Simulation summary

When InAs incorporating 47% GaAs and 10^18.5 zinc atoms per cm³, grown at 850 °C with anion share 1 under a hydrogen pressure of 10^−1 bar and subsequently heat-treated at 400 °C is calculated with our DFT code (r2SCAN), the log10 of the p-type carrier density in 1/cm³ is 18.49, the base-10 logarithm of the compensating charge per cubic centimeter is 16.97, the base-10 logarithm of the equilibrium solubility in cm⁻³ is 20.14 and the solute supersaturation Δμ is -0.627 eV.
We ran VASP (PBEsol) on Al-doped 4H-SiC (10^20.4 cm⁻³) grown at 2200 °C with an anion share of 1 and found that its log10 of the p-type carrier density in 1/cm³ is 20.40, its acceptor level measured from the valence-band edge is 0.160 eV, its base-10 logarithm of the compensating charge per cubic centimeter is 16.81 and its solute supersaturation Δμ is -0.298 eV.
When GaAs, doped with 10^17.7 cm⁻³ Ge, grown at 900 °C with anion share 0 is calculated with VASP (PBEsol with hybrid band edges), the log10 of the p-type carrier density in 1/cm³ is 17.60, the base-10 logarithm of the compensating charge per cubic centimeter is 14.65, the base-10 logarithm of the equilibrium solubility in cm⁻³ is 20.25 and the solute supersaturation Δμ is -0.886 eV.
We ran our DFT code (r2SCAN) on GaAs, doped with 10^18.36 cm⁻³ Be, grown at 500 °C with anion share 0.65 and found that its log10 of the p-type carrier density in 1/cm³ is 18.36, its acceptor level measured from the valence-band edge is 0.0202 eV and its solute supersaturation Δμ is -0.643 eV.
When ZnTe, doped with 10^16.75 cm⁻³ As, grown at 750 °C with anion share 0.35 is calculated with HSE (33% exact exchange) defect energies in mass action, the log10 of the p-type carrier density in 1/cm³ is 16.73 and the solute supersaturation Δμ is -0.948 eV.
We ran VASP (PBEsol with hybrid band edges) on CuI, doped with 10^15.1 cm⁻³ Zn, grown at 350 °C with anion share 1 and found that its log10 of the p-type carrier density in 1/cm³ is 19.48 and its acceptor level measured from the valence-band edge is 0.150 eV.
When ZnTe:Li,S with 20% CdTe ([Li] = 10^18.2 cm⁻³, [S] = 10^20.7 cm⁻³, growth temperature 770 °C, anion share 0.96) is calculated with VASP (PBEsol with hybrid band edges), the log10 of the p-type carrier density in 1/cm³ is 17.87, the base-10 logarithm of the compensating charge per cubic centimeter is 17.41, the base-10 logarithm of the equilibrium solubility in cm⁻³ is 19.88 and the solute supersaturation Δμ is 0.0288 eV.
When CdTe, doped with 10^16.75 cm⁻³ Na, grown at 1000 °C with anion share 0.8 is calculated with VASP (PBEsol with hybrid band edges), the log10 of the p-type carrier density in 1/cm³ is 17.41, the acceptor level measured from the valence-band edge is 0.0498 eV, the base-10 logarithm of the equilibrium solubility in cm⁻³ is 20.75 and the solute supersaturation Δμ is -0.891 eV.